## [Mn(C₂H₂N₃)(H₂O)₅]+ in water, octahedral, sextet, ligand bound by 1 ring N; ligand, in any protonation state: 1,2,4-triazole
ωB97M-V/SMD//B3LYP-D4 with no outer waters results
Wiberg index of the bond between manganese and the ligand's endocyclic nitrogen: 0.23
lowest Mn–O(H2O) WBI: 0.14
largest Mn–water Wiberg bond order: 0.15